Calculated properties

* 2H-tungsten diselenide (P6_3/mmc, #194), defect pair of N on the Se site and Nb on the W site (NSe–NbW), 2H polytype, at the measured lattice, charge -1, Cs symmetry, local vibrational mode: the highest of 3: RPBE harmonic frequency 575 cm-1
* hydroxylated α-cristobalite SiO2(101) with 4.9 single silanols per nm², reaction O-SiH2(NEt2)* + OH → O-SiH2(OH)* + NEt2 (ligand's substitution by a radical; following O-H* + SiH2(NEt2)2 → O-SiH2(NEt2)* + HNEt2; the grafted Si is bonded to one O of the surface), lateral cell area of 1.63 nm²: RPBE//r²SCAN+rVV10 (remark: not checked against measurements; no saddle was found) overall kinetic barrier for reaction and desorption (largest cumulative climb between any state and a later one) 0.00 eV
* O interstitial near the o-Hf0.5Zr0.5O2(100)/a-SiO2 interface, interface 1, 1.2 Å into a-SiO2, charge +2: bonded to 1 O + 1 Si, charge -2: bonded to 1 Hf + 1 Si: HSE06 hybrid DFT (remark: one site in one model; the defect moves or rebonds away from this site; its depth differs with its charge) net magnetic moment (spin only) in charge state +1 1 μ_B, closest-neighbor bond length of the O atom, to another O, charge state +1 1.322 Å, partial charge of the oxygen atom from intrinsic atomic orbitals, charge state +1 -0.16 e, maximum on-site spin moment from Hirshfeld partitioning, on O, charge state +1 0.69 μ_B
* hydroxylated monoclinic HfO2(001) surface (7.6 bridging OH/nm²), F atom (bonded to H, and to Hf of the surface; donating an H bond to O) of intact adsorbed HF, 0.95 nm⁻² coverage: r²SCAN ΔSCF on r²SCAN+rVV10 geometries (remark: not checked against measurements; at best metastable, as a reacted form is lower) F 1s XPS chemical shift referenced to the F atom bonded to H in the free HF molecule -2.99 eV, initial-state component of the F 1s binding energy shift with respect to F bound to H in gaseous HF -0.09 eV, electronic relaxation part of the fluorine 1s XPS shift, referenced to F attached to H in HF vapour -2.90 eV
* boron nitride (BN) (F-43m, #216), defect pair of Mg on the B site and interstitial H (Mg_B–H_i), charge +1, spin 1/2, about Cs symmetry, nucleus: B with 4 N at 1.52 to 1.57 Å, 1.52 Å from the atom with the most spin, mean of 2 alike: HSE06 hybrid DFT (remark: probably depends on the cell's size) CQ(¹¹B) -0.33 MHz, η 0.34, Voronoi spin population of the atom -0.002 electrons, l = 0 projected spin population in the atom's PAW sphere -0.003 electrons, p-orbital spin population in the atom's PAW sphere -0.004 electrons
* 3C polytype of SiC (F-43m) with cadmium substituting for 6.25% of the silicon at a dopant density of 3.0×10²¹ cm⁻³, neutral dopants in a periodic supercell, undoped r2SCAN lattice parameters, without SOC: TASK on r²SCAN geometries (remark: not checked against measurements; its carriers are neither clearly free nor bound; the valence band edge is ill-defined) shift of the lowest majority-spin VBM-derived level upon doping -0.644 eV, spectral weight carried by the lowest level split from the top of the valence band, for majority spin 37 %, change in energy with doping of the next-to-lowest level split from the top of the valence band, for majority spin 0.294 eV, spectral weight of the second-lowest VBM-derived level (majority spin) 52 %
* amorphous Ga-Zn oxide (Ga:Zn = 1:1), Zn atom (neighbours O at 1.92, 1.98, 2.05 and 2.17 Å; nearest metal Ga at 2.82 Å; 2.34 Å from the defect) at an O vacancy with one H 2.5 Å away (charge 0; as H on metal; the missing O was bonded to 1 Ga and 2 Zn; the metals nearest to the vacant site are Ga at 1.6 Å, Zn at 1.7 Å, Zn at 2.3 Å, Ga at 3.2 Å and Ga at 3.4 Å): HSE06 on r²SCAN geometries (remark: not checked against measurements; a learned potential made the glass; the isotropic part lacks core polarization; this form is never the stable one in HSE06) isotropic value of the ⁶⁷Zn hyperfine A tensor -3.5 MHz, principal ⁶⁷Zn hyperfine coupling constant of smallest magnitude -2.2 MHz, ⁶⁷Zn hyperfine coupling Ayy (intermediate-magnitude principal value) -4.0 MHz, ⁶⁷Zn HFC tensor principal value of greatest magnitude -4.2 MHz
* the reaction BHCl* → BH* + Cl* on Rh(100): rev-vdW-DF2 (remark: not checked against measurements) energy change of the surface reaction, each species adsorbed on its own -1.28 eV
* a-InGaZnO4 (cooling rate 3 K/ps), Ga atom (bonded to 5 O; 3.49 Å from the defect) at an O vacancy with one H 2.9 Å away (charge -1; as H on metal; the missing O was bonded to 3 In; the metals nearest to the vacant site are In at 1.9 Å, In at 1.9 Å, In at 2.0 Å, Zn at 2.9 Å and Ga at 3.5 Å): HSE06 on r²SCAN geometries (remark: such values missed their lab check; a learned potential made the glass; metals trap two of the electrons, and in HSE06 such forms are almost never as stable as charge +1; includes a lasting rearrangement of the glass) nuclear quadrupole coupling constant C_Q of ⁷¹Ga -22.0 MHz
* aqueous Si-Ge scission with F⁻ as the etching species (SiH2(GeH3)-GeH3 cluster for SiGe), etchant 1 mol dm⁻³, 1 additional explicit solvent water, associative mechanism: LC-ωPBE-D3(BJ)/SMD//B3LYP-D4 (remark: this method missed its lab check; with so few waters the separated reactants lie too high, so the etchant seems too reactive) free energy of the product complex with respect to the isolated reactants at 25 °C -38.2 kJ mol⁻¹
* a single Sb adatom on Zn(0001): RPBE (remark: not checked against measurements) adsorption energy relative to the free atom (negative = bound) -1.944 eV
* cubic BN (F-43m) containing 1.3×10²¹ cm⁻³ substitutional Mg on B sites (1.56% site fraction), neutral dopants in a periodic supercell, undoped r2SCAN lattice parameters, without SOC: TASK on r²SCAN geometries (remark: not checked against measurements; its carriers are neither clearly free nor bound; the valence band edge is ill-defined) change in energy with doping of the lowest level split from the top of the valence band, for minority spin -0.327 eV, spectral weight of the lowest VBM-derived level (minority spin) 36 %, change in energy with doping of the next-to-lowest level split from the top of the valence band, for minority spin 0.262 eV, spectral weight of the next-to-lowest minority-spin level formed by the splitting of the top of the valence band 62 %
* Ni(tmeda)(C2H4)Cl adsorbed on Al-terminated Ni2Al3(10-11), tmeda: tetramethylethylenediamine: rev-vdW-DF2 (remark: some starts fell apart, so it may be short-lived) closest Ni(ads)–Al(surf) contact 2.34 Å, closest C(ads)–Al(surf) contact 2.08 Å, closest Cl(ads)–Al(surf) contact 2.31 Å, Ni–C bond distance in the adsorbate 2.21 Å, r_max(C–C), adsorbate-internal bonds 1.55 Å, Ni–N bond distance in the adsorbate 2.27 Å
* gaseous SiH3(NHMe), name: (methylamino)silane: G0W0@ωB97X-D3(BJ)//ωB97X-D3(BJ) (remark: not checked against measurements) ionisation energy of occupied level 8, counted from the highest, degenerate levels grouped 22.1 eV, ionisation energy of occupied level 9, counted from the highest, degenerate levels grouped 27.5 eV
* a-In-Ga-O (cation ratio In:Ga = 1:1), O atom (bonded to 2 In and 1 Ga; 3.07 Å from the defect) at interstitial H (charge +1; as a hydroxyl; nearest metals Ga at 2.4 Å, In at 2.6 Å, In at 2.6 Å, In at 2.7 Å and In at 2.9 Å): HSE06 on r²SCAN geometries (remark: such values missed their lab check; a learned potential made the glass) NQCC C_Q for ¹⁷O 5.94 MHz
* PH3 on an initially clean (110) surface of InAs, intact molecule, surface coverage 0.64 nm^-2: RPBE-D3//r²SCAN+rVV10 (remark: the same calculation in r2SCAN+rVV10 missed its lab check) binding energy to the surface (negative if bound) -0.52 eV
* a single Au adatom on Zr(0001): r²SCAN+rVV10 (remark: this method missed its lab check on barriers; the slab's magnetism may be an artefact) lowest-barrier direction's hop activation energy 0.148 eV
* gas-phase oxygen atom transfer (OAT) reaction of CoCl2 with N2O forming CoOCl2 and N2: ωB97X-D3(BJ) atomic charge of Co in the first reactant from Hirshfeld population analysis 0.44 e, reacting N-O bond distance in reactant 2 1.18 Å, N-O Mayer BO (reacting bond, reactant 2) 1.74, q(N) (Hirshfeld, reacting atom of reactant 2) 0.22 e
* reaction SiF* → F* + Si* on Si-terminated tetragonal WSi2(112) precovered with 4.8 Cl per nm², lateral cell area: 1.24 nm²: harmonic transition-state theory on r²SCAN+rVV10//rev-vdW-DF2 (remark: the same calculation in rev-vdW-DF2 missed its lab check on clean surfaces' barriers; the surface itself rearranges; the layer rearranges into a higher form than its reference, and a lower one may exist) 300 °C reverse rate constant per site at unit coverages, log10(k/s⁻¹) -0.7
* Al7BN8 (Cm, #8), Cd on the Al site (CdAl), alloy with ordered site occupancy, 4b crystallographic site with 4 adjacent nitrogen atoms, 1.90 Å away on average: HSE06 hybrid DFT (remark: a charge may not be stable; the host's gap may be too narrow; not checked against measurements) (3+/2+) CTL above the VBM 0.20 eV, (3+/2+) CTL below the CBM 4.84 eV
* single molybdenum adatom at an A-type step, with its square microfacet, on Mg(0001): transition-state theory on PBEsol with r²SCAN+rVV10's prefactor (remark: the same calculation in r2SCAN+rVV10 missed its lab check on barriers; the adatom is metastable, as it's lower once it enters or rearranges the surface) edge-diffusion jump rate per path along the base of the step at 25 °C 310000 s⁻¹, edge-diffusion jump rate per path along the base of the step at 100 °C 7.5e+06 s⁻¹, edge-diffusion jump rate per path along the base of the step at 250 °C 2.9e+08 s⁻¹, edge-diffusion jump rate per path along the base of the step at 400 °C 2.2e+09 s⁻¹
* bare Ti(0001), ordered monolayer of the amine C4H11N (R-NH2 → RNH2*, R = butyl), 3.85 molecules per nm², 2 per cell: BEEF-vdW on rev-vdW-DF2 geometries (remark: not checked against measurements; r2SCAN+rVV10's magnetism here may be an artefact; without spin, though the layer may be magnetic) average reaction energy per adsorbate (uncoated surface and gas as reference, negative = favourable) -1.09 eV
* amorphous In-Zn oxide (In:Zn = 5:1), 12 O atoms (those within 4 Å of the defect) at interstitial H (charge -1; as H on metal; nearest metals In at 1.8 Å, Zn at 1.9 Å, In at 2.8 Å, Zn at 2.9 Å and In at 2.9 Å): r2SCAN meta-GGA (remark: not checked against measurements; a learned potential made the glass; usually not the lowest form at this charge; without the cell's charged background, about 0.2 eV higher per unit of positive charge) average initial-state O 1s core-level binding energy shift relative to the same atoms in the defect-free structure -0.15 eV
* Si–N bond cleavage by aqueous HF2⁻ in the silicon nitride cluster model Si(OH)3-NH2, 6 added explicit waters, c(etchant) = 1 mol/L, along the associative path: B3LYP-D4/C-PCM (remark: this method missed its lab check; ωB97M-V's Si-N barriers are far below those from measured etch rates) increase in Gibbs energy at 25 °C across the pair of points setting the barrier in ωB97M-V 13.2 kJ mol⁻¹